{"formula": "(11-20)-oriented hexagonal BeZrSi surface", "sg": "P6_3/mmc", "case": "3.7 Å slab", "xc": "WC", "remark": "doubtful: it includes the strain energy of another functional's geometry", "surface energy per unit area [J/m2]": 2.40}
{"formula": "(001)-oriented cubic copper disulfide surface", "sg": "Pa-3", "case": "11.4 Å slab", "xc": "DFT (PBEsol)", "surface energy per unit area [J/m2]": 0.29}
{"formula": "(100)-oriented orthorhombic TaTiSi4 surface", "sg": "Pmma", "case": "5.3 Å slab", "xc": "PET-OMat-S (machine-learned potential)", "surface energy per unit area [J/m2]": 1.63}
{"formula": "Li2PdGa", "sg": "F-43m", "case": "(110) surface, 12.8 Å film", "xc": "r2SCAN meta-GGA", "remark": "doubtful: it includes the strain energy of another functional's geometry", "surface energy per unit area [J/m2]": 0.99}
{"formula": "(001)-oriented FeB-type titanium monoboride surface", "case": "9.0 Å slab", "xc": "DFT (PBE)", "remark": "doubtful: it includes the strain energy of another functional's geometry", "surface energy per unit area [J/m2]": 3.11}
{"formula": "HfSiSe", "sg": "P4/nmm", "case": "(100) surface, 7.2 Å film", "xc": "DFT-LDA", "remark": "doubtful: it includes the strain energy of another functional's geometry", "surface energy per unit area [J/m2]": 1.80}
{"formula": "(100)-oriented tetragonal CoFeBaAs2 surface", "sg": "I-4m2", "case": "3.9 Å slab", "xc": "MACE-MPA-0 (machine-learned potential)", "surface energy per unit area [J/m2]": 0.96}
{"formula": "(110)-oriented tetragonal ScCuSe2 surface", "sg": "I-42d", "case": "8.0 Å slab", "xc": "rev-vdW-DF2", "remark": "doubtful: it includes the strain energy of another functional's geometry", "surface energy per unit area [J/m2]": 0.38}
{"formula": "(100)-oriented orthorhombic Ga2NAs surface", "sg": "Pmn2_1", "case": "7.1 Å slab", "xc": "r2SCAN meta-GGA", "surface energy per unit area [J/m2]": 0.65}
{"formula": "(110)-oriented cubic aluminum antimonide surface", "case": "10.9 Å slab", "xc": "DFT (PBE)", "remark": "doubtful: it includes the strain energy of another functional's geometry", "surface energy per unit area [J/m2]": 0.55}
{"formula": "(010)-oriented orthorhombic MoWGeSi3 surface", "sg": "Amm2", "case": "9.1 Å slab", "xc": "WC", "remark": "doubtful: it includes the strain energy of another functional's geometry", "surface energy per unit area [J/m2]": 2.29}
{"formula": "HgSO4", "sg": "Pmn21", "case": "(100) surface, 6.6 Å film", "xc": "r2SCAN meta-GGA", "surface energy per unit area [J/m2]": 0.39}